[r2SCAN meta-GGA] BaLi2SiS4 [I-42m]: acceptor ionisation energy in the hydrogen-like model = 249.1 meV, effective Bohr radius of a hydrogenic acceptor = 3.6 Å, shallow-donor binding energy in the hydrogenic effective-mass approximation = 105.7 meV, effective Bohr radius of a hydrogenic donor = 8.2 Å, static dielectric constant for point-charge screening = 8.5